Simulation summary

## (010) ClLuO3Se surface (space group Pnma), 10.2 Å film
HISS results
theoretical smallest valence-to-conduction band gap at the same k-point: 6.690 eV